PbSnTe2 (R-3m) was studied in derived from perturbation theory for the dielectric response (r2SCAN), where its highest principal index of refraction equals 5.78 and its mean Born effective charge Z* of lead equals 6.60 e. Within derived from perturbation theory for the dielectric response (r2SCAN), zirconium tetrachloride (C2/m) is found to have a highest principal index of refraction of 2.02 and a largest principal value of Z*(Zr) of 5.36 e. Hg2Ta2O7 (Fd-3m) was studied in derived from perturbation theory for the dielectric response (r2SCAN), where its highest principal index of refraction equals 2.48 and its largest principal value of Z*(Ta) equals 8.51 e. Cs2ZrSnTe4 (C2/c) was studied in derived from perturbation theory for the dielectric response (r2SCAN), where its highest principal index of refraction equals 3.03 and its largest principal value of Z*(Zr) equals 6.64 e. Within derived from perturbation theory for the dielectric response (r2SCAN), PbYBiSe4 (P2/m) is found to have a highest principal index of refraction of 3.78 and a mean Born effective charge Z* of lead of 5.62 e. rock-salt PbTe (Fm-3m) was studied in derived from perturbation theory for the dielectric response (r2SCAN), where its highest principal index of refraction equals 4.84 and its mean Born effective charge Z* of lead equals 5.77 e. Within derived from perturbation theory for the dielectric response (r2SCAN), PbGeTe2 (R3m) is found to have a highest principal index of refraction of 5.59 and a mean Born effective charge Z* of lead of 5.51 e. silver indium sulfide (R-3m) was studied in derived from perturbation theory for the dielectric response (r2SCAN), where its highest principal index of refraction equals 3.14 and its mean Born effective charge Z* of indium equals 3.80 e. Cs2HfCl4F2 (C2/m) was studied in derived from perturbation theory for the dielectric response (r2SCAN), where its highest principal index of refraction equals 1.62 and its largest principal value of Z*(Hf) equals 4.44 e. MoO3·H2O (Cmc2_1) was studied in derived from perturbation theory for the dielectric response (r2SCAN), where its highest principal index of refraction equals 2.34 and its largest principal value of Z*(Mo) equals 10.34 e. Ba4PtSe3 (Pm-3m) was studied in derived from perturbation theory for the dielectric response (r2SCAN), where its highest principal index of refraction equals 2.40 and its mean Born effective charge Z* of platinum equals -2.35 e. Within derived from perturbation theory for the dielectric response (r2SCAN), uranyl metavanadate (Pnma) is found to have a highest principal index of refraction of 2.17 and a largest principal value of Z*(V) of 5.87 e. Within derived from perturbation theory for the dielectric response (r2SCAN), Ta3O7F (P2/c) is found to have a highest principal index of refraction of 2.48 and a largest principal value of Z*(Ta) of 9.75 e. Within derived from perturbation theory for the dielectric response (r2SCAN), Ag2BiInTe4 (I-42m) is found to have a highest principal index of refraction of 3.25 and a mean Born effective charge Z* of indium of 2.79 e. Within derived from perturbation theory for the dielectric response (r2SCAN), TlCuHfSe3 (Cmcm) is found to have a highest principal index of refraction of 3.45 and a largest principal value of Z*(Hf) of 7.59 e. rocksalt lead selenide was studied in derived from perturbation theory for the dielectric response (r2SCAN), where its highest principal index of refraction equals 4.19 and its mean Born effective charge Z* of lead equals 4.85 e.